Computed values

With ωB97M-V//ωB97X-D3(BJ), we obtain for CO⁺ formation by elimination of neutral Fe(CO)<sub>3</sub>(PH<sub>3</sub>) from gas-phase Fe(CO)<sub>4</sub>(PH<sub>3</sub>)⁺ (remark: not checked against measurements; the double hybrid and the other functionals disagree; a ground state's spin is unsure) a dissociation energy at 0 K of 8.69 eV.
With ωB97M-V//ωB97X-D3(BJ), we obtain for the gas-phase dissociation InMe2(StBu)⁻ → InMe(StBu) + CH3⁻ (remark: not checked against measurements) a dissociation energy at 0 K of 3.22 eV.
Calculations on the WCl<sub>4</sub>(OH<sub>2</sub>) + Cl⁺ dissociation channel of isolated WCl<sub>5</sub>(OH<sub>2</sub>)⁺ with ωB97M-V//ωB97X-D3(BJ) (remark: not checked against measurements; a structure keeps a stray imaginary mode) yield a dissociation energy at 0 K of 7.11 eV.
With ωB97M-V//ωB97X-D3(BJ), we obtain for the gas-phase dissociation RhCp(CO)(NCMe)⁺ → RhCp(CO) + MeCN⁺ (NCMe: acetonitrile) (remark: not checked against measurements; a ground state's spin is unsure) a dissociation energy at 0 K of 7.11 eV.